DFT results

| formula | space group | case | measured | theory | result |
|---|---|---|---|---|---|
| Hg3 Na2 O4 | C2/m | - | - | r²SCAN | volume 16.8 Å³/atom |
| B2 Mn1 W2 | P4/mbm | - | - | GGA-PBE | net moment 0.00 μB/atom |
| Eu1 S4 Sn1 Sr2 | Cmmm | - | - | r²SCAN | largest atomic moment 6.83 μB; magnetisation 0.38 T; lead of parallel spins over the best other order 1 meV per magnetic atom |
| Ba3 Hf2 O9 Sn1 | P6$_3$/mmc | - | - | r²SCAN | net moment 0.00 μB/atom |
| K2PbS3 | Cc | no spin | - | r2SCAN+rVV10 | energy of formation -0.86 eV/atom |
| KBO2 | R3 | - | - | GGA-PBE | net moment 0.00 μB/atom |
| F6 Mn1 Th1 | Pmn2$_1$ | - | - | r2SCAN+U | density 6.53 g/cm³; energy above competing phases 15 meV/atom |
| F6 Pd1 Zr1 | R$\bar{3}$ | compare: mixture | - | DFT-LDA | volume in LDA 13.91 Å³ per atom; formation energy in LDA -2.843 eV per atom; largest moment on an atom in LDA 1.31 μB |
| LaH(CN2) | P21/m | - | - | r²SCAN | density 4.56 g/cm³; energy above competing phases -9 meV/atom; cohesive energy 5.58 eV/atom |
| Hf1 O1 Se1 | P2$_1$3 | - | - | GGA-PBE | density 9.12 g/cm³; cohesive energy 6.39 eV/atom |
| La1 Pd6 Y1 | P6$_3$/mmc | - | - | r²SCAN | volume 18.0 Å³/atom |
| FePO4 | P1 | - | FePO4 (α, trigonal, P3121): density 3.02 g/cm³ | r²SCAN | density 2.27 g/cm³; energy above competing phases 31 meV/atom; cohesive energy 5.32 eV/atom |
| Na2MgCl4 | Pbam | - | - | diffusion Monte Carlo on cohesion (with LDA's fixed nodes) | cohesive energy by diffusion Monte Carlo 3.46 eV per atom |
| Ge1 Mn3 Sn2 | P6/mmm | - | - | r²SCAN | volume 18.0 Å³/atom |
| cubic MgTi$_2$O$_4$ | - | - | density 4.05 g/cm³ (spinel, pycnometry) | r²SCAN | density 4.01 g/cm³; cohesive energy 6.30 eV/atom; states at Fermi level 0.48 per eV per atom |
| BaMnP2 | P21/m | - | - | r²SCAN | theoretical band gap 0.00 eV |
| B4 Ta1 V2 | Immm | - | - | GGA-PBE | net moment 0.00 μB/atom |
| orthorhombic zinc germanium dinitride | Pna2$_1$ | - | - | the RPA on formation and cohesion (on PBEsol's orbitals) | cohesive energy by the RPA 3.88 eV per atom; formation energy by the RPA -0.29 eV per atom |
| Au1 Ba1 Bi1 | P6$_3$/mmc | - | - | r2SCAN+rVV10 | net moment 0.00 μB/atom |
| Co5 Y4 | Amm2 | - | - | GGA-PBE | net moment 0.40 μB/atom |
| Cd3B2O4F4 | C2 | - | - | HSE | theoretical least direct gap 4.70 eV |
| Mn1 Ni3 | P6$_3$/mmc | - | - | r²SCAN | density 8.59 g/cm³; energy above competing phases 19 meV/atom; cohesive energy 4.48 eV/atom; states at Fermi level 0.50 per eV per atom |
| magnesium dioxide | Pnnm | - | MgO2 (Pa-3): formation enthalpy -148.9 kcal/mol (298 K) | r2SCAN+rVV10 | energy of formation -1.90 eV/atom |
| K2 P2 Sn1 | Ibam | - | - | GGA-PBE | energy of formation -0.38 eV/atom |